Calculated properties

[DFT-PBEsol] ordered Sc₀.₂₅In₀.₇₅N (Pm3̄m), Hᵢ[0], 32-atom supercell: displacement d_max of the most displaced host atom = 0.289 Å
[DFT-PBEsol] BaAl₄ (I4/mmm), Alᵢ[0], 25-atom supercell: displacement d_max of the most displaced host atom = 2.254 Å
[DFT-PBE] Ga2Al2GeO8 (C2/m), neutral Cu interstitial, 26-atom cell: displacement d_max of the most displaced host atom = 0.155 Å
[DFT-r2SCAN] TaNbCN (Pmm2), Hᵢ[0], 32-atom supercell: displacement d_max of the most displaced host atom = 0.049 Å
[DFT-PBE] Li16Nb2N8O (R-3), neutral O interstitial, 27-atom cell: displacement d_max of the most displaced host atom = 0.604 Å
[DFT-PBEsol] ordered Hf₁.₅Ti₁.₅N₂ (R32), Nᵢ[0], 40-atom supercell: displacement d_max of the most displaced host atom = 0.160 Å
[DFT-PBE] ordered Ge₀.₂₅Si₀.₇₅O₂ (P2/m), Oᵢ[0], 48-atom supercell: displacement d_max of the most displaced host atom = 0.379 Å
[DFT-PBE] HfZr2SnS8 (C2/m), neutral S interstitial, 24-atom cell: displacement d_max of the most displaced host atom = 1.134 Å
[PBE+D3(BJ)] MoVS₂Se₂ (P3m1), Hᵢ[0], 24-atom supercell: displacement d_max of the most displaced host atom = 0.046 Å
[DFT-PBEsol] ZrCuSi2 (P4/nmm), neutral Zr interstitial, 32-atom cell: displacement d_max of the most displaced host atom = 2.069 Å
[DFT-PBEsol] TiNiAl₄ (Amm2), Cᵢ[0], 36-atom supercell: displacement d_max of the most displaced host atom = 0.122 Å
[DFT-PBE] KAuF₄ (I4/mcm), Fᵢ[0], 24-atom supercell: displacement d_max of the most displaced host atom = 0.558 Å
[DFT-PBEsol] TiSi (Cmmm), Hᵢ[0], 32-atom supercell: displacement d_max of the most displaced host atom = 0.304 Å
[DFT-PBE] InGa₃AlAs₅ (Cm), Gaᵢ[0], 30-atom supercell: displacement d_max of the most displaced host atom = 0.143 Å
[DFT-PBEsol] SnSi₂Ge₃ (Cm), Snᵢ[0], 36-atom supercell: displacement d_max of the most displaced host atom = 2.755 Å
[PBE+D3(BJ)] ordered WS₁.₅Se₀.₅ (P3m1), Oᵢ[0], 36-atom supercell: displacement d_max of the most displaced host atom = 1.637 Å
[DFT-PBEsol] Ir3SnO8 (P2/m), neutral N interstitial, 24-atom cell: displacement d_max of the most displaced host atom = 0.730 Å
[DFT-r2SCAN] TaNbP2 (Cm), neutral H interstitial, 36-atom cell: displacement d_max of the most displaced host atom = 0.037 Å
[DFT-PBEsol] GeSi5N8 (Pm), neutral Ge interstitial, 28-atom cell: displacement d_max of the most displaced host atom = 0.149 Å
[DFT-PBE] ordered Cd₀.₆Zn₀.₄S (Cm), Hᵢ[0], 30-atom supercell: displacement d_max of the most displaced host atom = 0.392 Å
[DFT-PBE] Sr₂Ta₂O₇ (Fd3̄m), V_Sr[0], 44-atom supercell: displacement d_max of the most displaced host atom = 0.127 Å
[PBE+D3(BJ)] W3MoS5Se3 (P3m1), neutral Cu interstitial, 36-atom cell: displacement d_max of the most displaced host atom = 0.236 Å
[DFT-PBE] ordered Hf₀.₇₅Zr₀.₂₅O₂ (Amm2), V_O[0] (site 1 of 6), 24-atom supercell: displacement d_max of the most displaced host atom = 0.109 Å
[DFT-PBE] ZnAl₆SiN₈ (Pm), Alᵢ[0], 32-atom supercell: displacement d_max of the most displaced host atom = 1.048 Å